DFT results

[GGA-PBE] AlGaZnO4 (R3m), +3% uniaxial strain along [11-20]: lattice parameter a = 3.137 Å, length of lattice vector c = 25.94 Å, density ρ = 4.978 g/cm^3, mean nearest-neighbour distance = 1.938 Å, minimum first-shell distance around Al = 1.979 Å, longest Al bond length in the first coordination shell = 2.096 Å
[SevenNet-0 (machine-learned potential)] wurtzite SiGe (P63mc): VRH shear modulus G = 32.42 GPa, Young's modulus (Voigt–Reuss–Hill average) = 85.29 GPa, elastic stiffness constant C11 = 117.0 GPa, elastic stiffness constant C12 = 55.49 GPa, elastic stiffness constant C13 = 52.13 GPa, elastic stiffness constant C33 = 142.4 GPa
[GGA-PBEsol] Mn3Sn (I4/mmm), +3.6% biaxial strain in the (001) plane, other dimensions held: magnetic moment = 0.25 μ_B/atom
[GGA-PBE] BaAu4Sb2 (R-3m, no. 166): electronic DOS in a window of about ±0.2 eV centered on the Fermi energy = 0.255 states/eV per atom